DFT results

r²SCAN+D3(BJ) run on C16H11ClO (#1) (remark: doubtful) finished: electron effective mass = 5.80 electron masses
DFT-PBEsol run on Cu2Ga4S6IBr (#1) finished: electron effective mass = 0.20 electron masses
rev-vdW-DF2 run on MoW3Te8 (Imm2), +1% biaxial strain in the (010) plane (remark: doubtful) finished: electron effective mass = 0.48 electron masses
DFT (r2SCAN) run on Na2CN2 (#12), +2% biaxial strain in the (001) plane, other dimensions held finished: electron effective mass = 0.70 electron masses
rVV10 run on ScOBr (#59) (remark: doubtful) finished: electron effective mass = 1.65 electron masses
HSE12s run on Cu2AlGaO4 (#166) finished: electron effective mass = 0.56 electron masses
DFT (LDA) run on GeSi7 (#8), -1.6% biaxial strain in the (010) plane (remark: doubtful: the gap is so narrow that the bands may be inverted) finished: electron effective mass = 0.27 electron masses
DFT-PBEsol run on InGa6P7 (#119), -1% biaxial strain in the (110) plane finished: electron effective mass = 0.32 electron masses
GLLB-SC run on CdSiP2 (#122) finished: electron effective mass = 0.36 electron masses
DFT (r2SCAN) run on Mg8TiSi3O16 (#6) (remark: doubtful) finished: electron effective mass = 8.17 electron masses
DFT (r2SCAN) run on TlLaIn2Cl6 (#146) (remark: doubtful: it relaxed to a cell whose proportions differ from the given one's by over 8%) finished: electron effective mass = 1.42 electron masses
BLYP+D3 run on Sr4SeTe3 (Cmmm), -1.2% uniaxial strain along [100] (remark: doubtful) finished: electron effective mass = 0.33 electron masses
rev-vdW-DF2 run on Ba3SrGe2O6 (#164), +2% biaxial strain in the (10-10) plane (remark: doubtful) finished: electron effective mass = 0.95 electron masses
DFT (r2SCAN) run on Li4CdP2 (#166) finished: electron effective mass = 0.50 electron masses
DFT (LDA) run on Mg2YAsO6 (#146) finished: electron effective mass = 0.51 electron masses
WC run on KSbF6 (Fm-3m) finished: electron effective mass = 1.19 electron masses